DFT results

YTaN2 (space group Pnma), (010) surface plane, slab thickness = 6.4 Å by r2SCAN meta-GGA → density of states within about 0.2 eV of the Fermi energy 0.453 states/eV per atom
Co2AuCuSn4 (space group P-3m1), (10-10) surface plane, slab thickness = 10.5 Å by HSE06 hybrid DFT → density of states within about 0.2 eV of the Fermi energy 0.497 states/eV per atom